First-principles data

According to HSEsol, Sr7Br12 in No. 148 has a computed smallest direct gap of 1.73 eV, a calculated density of 3.33 g cm⁻³ and a signed distance to the hull of all other phases (positive above) of 78 meV atom⁻¹.